DFT results

formula & case & functional & remark & result \\
\hline
polar Pca2_1 Hf0.5Zr0.5O2(111) slab between the (0001) faces of two ruthenium electrodes shorted together & 6 cation planes thick, ordered alloy, hcp Ru strained to fit the film, abrupt single-domain model, polarization counted from cubic fluorite, with 1/2 O added for each outermost cation at its top interface, polarized away from the top interface, at the interface that the polarization points toward & r²SCAN+rVV10 & not checked against measurements & areal density of contacts from the film's O to the electrode's Ru 6.6 per nm²; shortest length of contacts from the film's O to the electrode's Ru 2.04 Å; mean length of contacts from the film's O to the electrode's Ru 2.09 Å; areal density of contacts from the film's Zr to the electrode's Ru 17.7 per nm²; shortest length of contacts from the film's Zr to the electrode's Ru 2.97 Å; mean length of contacts from the film's Zr to the electrode's Ru 3.42 Å \\
a shorted capacitor of tetragonal (P4mm) BaTiO3 (001) between RuO2-ended SrRuO3(001) electrodes & 17 cation planes thick, ending in BaO, cubic perovskite SrRuO3 strained to fit the film, abrupt single-domain model, with Pb in place of all the outermost cations at its top interface, polarized toward the top interface, at the interface that the polarization points away from & r²SCAN+rVV10 & not checked against measurements & areal density of contacts from the film's O to the electrode's Ru 6.4 per nm²; shortest length of contacts from the film's O to the electrode's Ru 1.97 Å; mean length of contacts from the film's O to the electrode's Ru 1.97 Å; areal density of contacts from the film's Ba to the electrode's O 25.4 per nm²; shortest length of contacts from the film's Ba to the electrode's O 2.89 Å; mean length of contacts from the film's Ba to the electrode's O 2.89 Å \\